Computed values

[r²SCAN + one-dimensional multiphonon theory with HSE06 coupling] alpha-Al2O3 in R-3c, interstitial Pt, net spin 1 μB at charge -1 and 0 μB at charge -2, in a metastable form at charge -1 (remark: one charge is never the lowest (negative U); one vibration describes it poorly; other routes probably dominate; such values missed their lab check badly, and real capture can be far faster): direct multiphonon capture cross-section at 300 K (hole capture at charge -2) = 3.4e-21 cm²
[r²SCAN+rVV10] clean AlAs(110) surface, reaction PH2C(CH3)3(g) → PHC(CH3)3* + H* (dissociative adsorption; PHC(CH3)3 goes to the Al atom and H to the As atom) at two bonded surface atoms (bare Al and bare As), 1.36 nm² surface cell (remark: charges from the smooth valence density): total Bader charge of the atoms that came from the gas (at the transition state) = -0.45 e, total Bader charge of the atoms that came from the gas (with the products adsorbed) = -0.84 e
[RPBE on r²SCAN geometries] Ni3Si (trinickel silicide) in Pm-3m, vacancy-assisted tantalum migration, Ni-substitutional, in a pair with V_Ni, rich limits at Δμ_i = 0 or zero vacancy formation energy, whichever is reached first, without other compounds (remark: the same calculation in r2SCAN missed its lab check; an upper bound; diffusion in real samples may be far faster): activation energy of diffusion with equilibrium vacancies (Ni-rich) = 2.03 eV, activation energy of diffusion with equilibrium vacancies (Si-rich) = 1.46 eV
[rev-vdW-DF2//r²SCAN+rVV10] clean (111) surface of Cu2O following HCl adsorption to a coverage of 9.7 molecules/nm², removal of one surface atom as CuCl(g), surface unit cell of 1.24 nm² (remark: not checked against measurements; a rebuilt layer, which a real surface needn't reach; an upper bound): removal energy (at the easiest site found, with any ligands taken from the surface) = 2.31 eV
[r²SCAN+rVV10] Ge(110)-H surface with 4.4 nm⁻² of additional adsorbed H on top of one H per top Ge atom, surface unit cell of 1.36 nm² (remark: a rebuilt layer, which a real surface needn't reach): mean Bader charge before the modification (lifted surface Ge bonded to 1 H of the added atoms) = 0.31 e, mean Bader charge after the modification (lifted surface Ge bonded to 1 H of the added atoms) = 0.97 e
[HSE] hexagonal lanthana, defect pair of an aluminum substitutional on lanthanum and an yttrium substitutional on lanthanum, charge +1, spin 1/2, about C1 symmetry, nucleus: La with 7 O at 2.34 to 2.84 Å, 4.62 Å from the atom with the most spin (remark: a lower, rearranged state exists; the isotropic part lacks core polarization): principal ¹³⁹La hyperfine value (smallest in size) = 15.4 MHz, principal ¹³⁹La hyperfine value (middle in size) = 15.6 MHz, principal ¹³⁹La hyperfine value (largest in size) = 30.2 MHz
[DD-RSH-CAM] AlGaSb2 in P-4m2, oxygen substitutional on antimony, alloy with an ordered atomic arrangement (remark: spin-orbit coupling matters here, and is left out; this method missed its lab check): transition level above valence band (+1/-1) = 0.54 eV, transition level below conduction band (+1/-1) = 0.62 eV
[r²SCAN] interstitial oxygen in amorphous indium gallium zinc oxide (In:Ga:Zn = 2:1:2), charge -2, as an oxide ion, with O bonded to Zn at 1.85 Å, Zn at 2.02 Å, In at 2.05 Å (remark: a learned potential made the glass): highest harmonic wavenumber of the defect's atoms, with the host held = 622 cm-1, Bader charge of that O = -1.26 e
[harmonic transition-state theory on r²SCAN+rVV10//rev-vdW-DF2] reaction Ni(acac)2* → Ni(acac)* + acac* on Ni/Si-terminated NiSi(111) precovered with 5.2 Cl per nm², 1.54 nm² cell, acac: acetylacetonate (remark: the same calculation in rev-vdW-DF2 missed its lab check on clean surfaces' barriers; the layer rearranges into a higher form than its reference, and a lower one may exist; the search may have missed a lower arrangement of the layer; a lower path may have been missed; any barrier to entering the layer is left out; the saddle is mainly another motion than the bond's breaking; may be too fast, as any rise to the separated fragments isn't counted; DFT didn't follow the whole path): log10 of the reaction probability per collision from the gas (300 °C, if the layer doesn't block it) = 0.0
[rev-vdW-DF2] bare CoSi2(111), ending in a Si-Co-Si trilayer, ordered monolayer of the amine C8H19N (R-NH2 → RNH2*, R = octyl) (remark: this kind of calculation missed its lab check; at one density or more, not every molecule is bonded to the surface): packing density with the lowest energy per molecule (out of 3.28, 4.1 and 5.47) = 3.28 molecules/nm²
[r²SCAN on PBEsol geometries] Mo (molybdenum) in Im-3m, randomly distributed substitutional W on Mo sites, c = 12.0/100 per lattice site: density of states at the Fermi level = 0.50 states/(eV atom)
[rev-vdW-DF2] the reaction Ta(CH3O)5(NH2)* → Ta(CH3O)5* + NH2* on N-terminated ε-TaN(10-11): Ta-N distance in the transition state (breaking bond) = 2.78 Å, magnitude of the transition state's imaginary frequency (rigid slab) = 87 cm-1, net Bader charge on the adsorbate in the transition state = -1.09 e, zero-point correction to the forward barrier = -0.04 eV